First-principles data

## 4H-SiC, F–Si defect pair (Fᵢ–Si_C), 4H polytype, charge 0, spin 1/2, on the hexagonal site of C, about Cs symmetry, nucleus: Si with 3 C at 1.87 to 1.88 Å and 1 Si at 2.18 Å, 2.18 Å from the atom with the most spin, mean of 2 alike
DFT-HSE06 results
remark: this charge is never the stable one
spin-up minus spin-down electron count in the atom's Voronoi cell: 0.018 electrons
s contribution to the site's PAW-sphere spin magnetisation: 0.001 electrons
p-orbital spin population in the atom's PAW sphere: 0.007 electrons
d-orbital spin population in the atom's PAW sphere: 0.004 electrons

## baddeleyite-type HfO₂, S–F defect pair (S_O–F_O), charge 0, spin 1/2, on the O site with 3 Hf at a mean 2.08 Å and the O site with 3 Hf at a mean 2.08 Å, about C1 symmetry, nucleus: F with 3 Hf at 2.14 to 2.30 Å, part of the defect, 2.3 Å from the atom with the most spin
PBEsol on HSE06 geometries results
remark: this charge is never the stable one
spin-up minus spin-down electron count in the atom's Voronoi cell: 0.041 electrons

## HfZrO4 (Pc), Al on Zr's site next to La on Hf's site, polar orthorhombic phase, Hf and Zr in alternate (001) planes, charge -1, spin 1/2, about C1 symmetry, nucleus: Hf with 7 O at 2.05 to 2.20 Å, 3.27 Å from the atom with the most spin
r2SCAN on HSE06 geometries results
remark: this charge is never the stable one
spin-up minus spin-down electron count in the atom's Voronoi cell: -0.005 electrons

## diamond cubic Si (Fd-3m), Cl on Si's site, charge 0, spin 1/2, about C1 symmetry, nucleus: Si with 4 Si at 2.35 to 2.36 Å, 3.65 Å from the atom with the most spin
r2SCAN on HSE06 geometries results
remark: may be spin-contaminated
spin-up minus spin-down electron count in the atom's Voronoi cell: 0.025 electrons